PBEsol on r2SCAN+rVV10 geometries predicts that a free-standing (-111) slab of monoclinic (P21/c) ZrO2 with 6 cation layers (bare slab, 1 Sr_Zr + 1 V_O per 44 Å² cell, Sr in the 2nd cation layer) (remark: not checked against measurements; includes a move of the O vacancy to the surface) has an E_sol vs. SrO (rock salt, consumed) and ZrO2 (monoclinic, released) of 0.634 eV per Sr and a ΔE_vac(doped) − ΔE_vac(undoped) with ΔE_vac taken as dopant-side face minus far face of -0.58 eV.